[scalar-relativistic Hartree-Fock] free pair of neutral zinc and antimony atoms, most stable electronic state found, E = 0 for the dissociated atoms (remark: not checked against measurements): interaction energy ΔE_int at 0.7 Å = 721.2 eV, interaction energy ΔE_int at 0.8 Å = 446.8 eV, interaction energy ΔE_int at 0.9 Å = 278.7 eV, interaction energy ΔE_int at 1 Å = 171.9 eV, interaction energy ΔE_int at 1.1 Å = 107.5 eV, interaction energy ΔE_int at 1.2 Å = 68.97 eV